Computed values

When Nb₂Cu₂GeSi in P4mm is calculated with DFT-r2SCAN, the real part ε_1 of the complex permittivity for 633 nm light is 4.6 and the imaginary part of the relative permittivity at 633 nm is 23. We ran DFT-r2SCAN on Sc₃AuZn₂ in P3̄m1 and found that its real part ε_1 of the complex permittivity for 633 nm light is -0.02 and its imaginary part of the relative permittivity at 633 nm is 13. When WPt6Cu in P4/mmm is calculated with DFT-r2SCAN, the real part ε_1 of the complex permittivity for 633 nm light is 1.5 and the imaginary part of the relative permittivity at 633 nm is 57. We ran DFT-r2SCAN on Ba₃Rh₇In₂ in R3̄m and found that its real part ε_1 of the complex permittivity for 633 nm light is -6.4 and its imaginary part of the relative permittivity at 633 nm is 21. We ran DFT-r2SCAN on Ca4ZnIn in C2/c and found that its real part ε_1 of the complex permittivity for 633 nm light is -11 and its imaginary part of the relative permittivity at 633 nm is 11. When Zr₂RhZn₂In₆ in P4/mmm is calculated with DFT-r2SCAN, the real part ε_1 of the complex permittivity for 633 nm light is 5.9 and the imaginary part of the relative permittivity at 633 nm is 23. When Sr₂AgGa in P4/mmm is calculated with DFT-r2SCAN, the real part ε_1 of the complex permittivity for 633 nm light is -5.8 and the imaginary part of the relative permittivity at 633 nm is 12. We ran DFT-r2SCAN on ScMg₃Ni₄ in P4/mmm and found that its real part ε_1 of the complex permittivity for 633 nm light is -7.2 and its imaginary part of the relative permittivity at 633 nm is 13. We ran DFT-r2SCAN on RhInSn in F4̄3m and found that its real part ε_1 of the complex permittivity for 633 nm light is -0.19 and its imaginary part of the relative permittivity at 633 nm is 8.5. When HfTa₂B₆ in P6/mmm is calculated with DFT-r2SCAN, the real part ε_1 of the complex permittivity for 633 nm light is -12 and the imaginary part of the relative permittivity at 633 nm is 15. When Nb₃WRe in Cmcm is calculated with DFT-r2SCAN, the real part ε_1 of the complex permittivity for 633 nm light is -2.6 and the imaginary part of the relative permittivity at 633 nm is 28. When Ni₃Rh₂Ga₈ in Cmmm is calculated with DFT-r2SCAN, the real part ε_1 of the complex permittivity for 633 nm light is -6.8 and the imaginary part of the relative permittivity at 633 nm is 10.